Simulation summary

cubic BaTiO3, +3% uniaxial strain along [001]
functional: WC
remark: doubtful
m_h* (harmonic average over directions): 1.174 m0

RbNa5S6 (space group Amm2)
functional: PBEsol
m_h* (harmonic average over directions): 1.281 m0

In2O3 (space group C2/m, No. 12), -2% biaxial strain in the (100) plane
functional: r2SCAN
remark: doubtful
m_h* (harmonic average over directions): 3.087 m0

ordered Hf0.25Zr0.75O2 (space group Pmm2, No. 25), +2% biaxial strain in the (001) plane
functional: vdW-DF-cx
remark: doubtful
m_h* (harmonic average over directions): 1.392 m0